Computed values

When GeO₂ (space group C2/m, #12) ([001] axis strained uniaxially by +0.5%) is calculated with DFT-r2SCAN, the ΔE vs. the undeformed cell is 0.035 meV atom⁻¹ and the longitudinal stress in uniaxial tension (+) or compression (−) is 0.112 GPa. When wurtzite ZnSe (space group P63mc) (-1.5% uniaxial strain along [11-20]) is calculated with PET-MAD-S 1.6 (machine-learned potential), the ΔE vs. the undeformed cell is 1.344 meV atom⁻¹ and the longitudinal stress in uniaxial tension (+) or compression (−) is -1.242 GPa. When Ni₃Co₃Ge₂Si₄ (space group Pm, #6) (strained +2.25% in shear between [100] and [010]) is calculated with MACE-MPA-0 (machine-learned potential), the ΔE vs. the undeformed cell is 1.744 meV atom⁻¹ and the shear stress σ_s is 2.077 GPa. We ran PET-OMAD-S (machine-learned potential) on In6AlSb7 (space group R3m) (+2% uniaxial strain along [0001]) and found that its ΔE vs. the undeformed cell is 2.872 meV atom⁻¹ and its longitudinal stress in uniaxial tension (+) or compression (−) is 1.358 GPa. We ran DFT-r2SCAN on Al₅Sb₃Te₃ (space group Pmm2, #25) (+1.5% (001) biaxial strain, out-of-plane dimension fixed) and found that its ΔE vs. the undeformed cell is 3.974 meV atom⁻¹ and its average in-plane stress (tensile positive) is 1.322 GPa. When GaIn₃TeSe₂S (space group P2/m, #10) (strained +0.75% in shear between [100] and [010]) is calculated with MACE-MPA-0+D3(BJ) (machine-learned potential), the ΔE vs. the undeformed cell is 0.093 meV atom⁻¹ and the shear stress σ_s is 0.145 GPa. When tin sulfide (Sn₅S₇) (space group P3̄m1, #164) ((0001) in-plane biaxial strain of +0.8%) is calculated with rev-vdW-DF2 (remark: doubtful), the ΔE vs. the undeformed cell is 0.880 meV atom⁻¹. We ran MACE-MPA-0 (machine-learned potential) on Pd5AuIn4 (space group P4/mmm) (+2% biaxial strain in the (100) plane) and found that its ΔE vs. the undeformed cell is 1.116 meV atom⁻¹ and its average in-plane stress (tensile positive) is 0.554 GPa.